{"formula": "T′-La2CuO4", "sg": "I4/mmm", "case": "K substituting for La, 1 in 10", "xc": "PBEsol+DMFT", "highest long-lived on-site d-electron moment in the paramagnetic (PM) phase [μB]": 0.018, "maximum short-time (τ = 0) d-shell moment [μB]": 0.405}